We ran rev-vdW-DF2 on CHF2 on the (211) surface of iridium and found that its d_min(C–Ir), adsorbate C to surface Ir is 2.04 angstrom, its d_max(F-C) within the adsorbate is 1.47 angstrom and its r(C–H) within the adsorbate is 1.10 angstrom.